First-principles data

When Hg replacing Au in Ba2Pd4AuGe3 (barium palladium gold germanide) (P-4m2, #115) (on 1 of 4 sublattice sites) is calculated with HSE06, the mean density of states in a window of roughly ±0.4 eV centred on EF is 0.412 states/eV per atom.
When a (11-20) slab of Ta4GaAlC2 (tantalum gallium aluminum carbide) (P-6m2, #187) (7.7 Å thick film) is calculated with r2SCAN, the surface energy γ is 2.86 J/m^2.
When a (001)-oriented intermetallic Sr4Ag surface (I4/m, #87) (8.1 Å thick film) is calculated with HSE12s (remark: doubtful), the mean density of states in a window of roughly ±0.2 eV centred on EF is 0.873 states/eV per atom.
We ran vdW-DF2 on La replacing Y in intermetallic Y2PtCu4Ga3 (P-4m2, #115) (on 1 of 8 sublattice sites) (remark: doubtful: it includes the strain energy of another functional's geometry) and found that its energy of substitution is -0.08 eV.
We ran HSE06 on Hf2TiSi2 (hafnium titanium silicide) (P4/mbm, #127) and found that its cell volume per atom is 17.1 Å3/atom.
When intermetallic Ni3Sn2In (Cmcm, #63) is calculated with SevenNet-l3i5 (machine-learned potential), the cell volume per atom is 17.5 Å3/atom.
We ran r2SCAN on a neutral Hf monovacancy in a sheet of HfPtSe2Te2 (periodic cell with 36 atoms) and found that its workfunction is 5.31 eV.
We ran r2SCAN+SOC on Ti replacing Zr in intermetallic ZrIrGa2 (Cmcm, #63) (on 1 of 8 sublattice sites) and found that its mean density of states in a window of roughly ±0.4 eV centred on EF is 0.424 states/eV per atom.
We ran HSE06 on a (001)-oriented intermetallic AgCu3In surface (P-1, #2) (18.2 Å thick film) and found that its calculated band gap Eg is 0.00 eV.
We ran r2SCAN on the (001) surface of YScIr (Pnma) (12.8 Å film) and found that its workfunction is 3.03 eV.
We ran SOGGA on intermetallic CoPt4 (I4/mmm, #139) and found that its mean density of states in a window of roughly ±0.4 eV centred on EF is 1.285 states/eV per atom, its electron spin polarization in an energy window around EF is -18.35 % and its maximum spin magnetic moment on a single atom is 1.993 μ_B.
When GaIn4AsPSb3 (Pm, #6) is calculated with r2SCAN, the ΔE_mix vs. R3m GaIn4As2Sb3 and R3m GaIn4P2Sb3 is -0.214 meV atom⁻¹.
When the (010) surface of Ba2Si (Pnma) (7.9 Å film) is calculated with r2SCAN, the VBM depth below vacuum is 2.20 eV.
When Bi replacing Sb in Y8Sb3PTe4 (R-3m, #166) (on 1 of 6 sublattice sites) is calculated with PBEsol, the energy of substitution is 0.63 eV.
We ran PBEsol on Pt replacing Ir in intermetallic RuIrNi2Al4 (R-3m, #166) (on 1 of 4 sublattice sites) and found that its mean density of states in a window of roughly ±0.4 eV centred on EF is 0.482 states/eV per atom.
We ran PBEsol on Lu replacing Mg in magnesium aluminum oxide spinel (on 1 of 8 sublattice sites) and found that its energy of substitution is 2.20 eV.
We ran HSE06 on Mn2NiAl3 (P4/mmm) and found that its magnetization M is 1.12 Bohr magnetons per atom.
We ran MACE-MPA-0 (machine-learned potential) on AlSnS2 (R-3m) (remark: without LO-TO splitting) and found that its highest phonon wavenumber at q = 0 (without LO–TO splitting) is 391 cm-1.
We ran MGGAC on KHg4As3 (potassium mercury arsenide) (P4/mmm, #123) and found that its mean density of states in a window of roughly ±0.4 eV centred on EF is 0.275 states/eV per atom.
When SrMnTeO6 (P312) is calculated with PET-OMat-S (machine-learned potential), the shear modulus (VRH average) is 44.43 GPa, the VRH-averaged elastic modulus E is 115.3 GPa, the stiffness matrix element C11 is 208.5 GPa, the stiffness matrix element C12 is 87.99 GPa, the stiffness matrix element C13 is 49.63 GPa and the stiffness matrix element C33 is 115.2 GPa.
When intermetallic Rh3NiPt3 (Cmcm, #63) is calculated with PBEsol, the average distance from Pt to its 12 nearest neighbors is 2.707 Å.
When Hf2MnO3 (hafnium manganese oxide) (P-62c, #190) is calculated with HSE06, the cell volume per atom is 12.2 Å3/atom.
We ran HSE06 on Cs2AgAuCl2Br4 (I4/mmm, #139) and found that its formation energy from the elements is -1.10 eV atom⁻¹.
When TaAlF5 (tantalum aluminum fluoride) (C2/m, #12) is calculated with PBEsol (remark: doubtful: it relaxed to a cell whose proportions differ from the given one's by over 8%), the cell volume per atom is 12.1 Å3/atom.
When a (11-20)-oriented slab of Pt2Zn4AlSi (platinum zinc aluminum silicide) (about 10 Å thick, orientation given in the ordered crystal's axes, with palladium in place of the outermost platinum) is calculated with PBEsol, the workfunction is 4.77 eV.
We ran LDA on intermetallic Sc4Ir3Ag (R-3m, #166) and found that its mean density of states in a window of roughly ±0.2 eV centred on EF is 0.494 states/eV per atom.
We ran r2SCAN+D3(BJ) on ordered Mg0.5Cd0.5O (Pmmn, #59) and found that its formation energy from the elements is -2.09 eV atom⁻¹.
We ran HSE06 on a neutral C vacancy in Ti4C2PSe (P-6m2) (32-atom cell) and found that its mean density of states in a window of roughly ±0.4 eV centred on EF is 0.316 states/eV per atom.
When Al replacing In in intermetallic Mg2Rh3In (P4/mmm, #123) (on 1 of 4 sublattice sites) is calculated with WC (remark: doubtful: it includes the strain energy of another functional's geometry), the energy of substitution is -1.16 eV.
We ran r2SCAN+D4 on neutral F at an interstitial site in InGa5PAs5 (Pm, #6) (periodic cell with 24 atoms) and found that its calculated largest energy gap near the Fermi level is 0.995 eV and its calculated E_LUMO − E_HOMO is 0.000 eV.
When the (110) surface of Hf4ZrRh (P4/mmm) (4.5 Å film) is calculated with r2SCAN, the mean density of states in a window of roughly ±0.2 eV centred on EF is 0.981 states/eV per atom.
We ran PBEsol on Y4Au4SiGe3 (Cm) and found that its shear modulus (VRH average) is 53.86 GPa, its VRH-averaged elastic modulus E is 138.1 GPa, its largest normal-mode wavenumber at the simulation cell's Brillouin-zone center is 309.1 cm-1, its ΔE_mix vs. P63mc YAuSi and P63mc YAuGe is 1.025 meV atom⁻¹, its polycrystalline Poisson's ratio ν (Hill average) is 0.282 and its longitudinal sound velocity vl (polycrystalline) is 4.310 km/s.